Computed values

S phase (MgCuAl2), (001)-oriented surface, slab thickness = 7.1 Å by PBE => work function 3.93 eV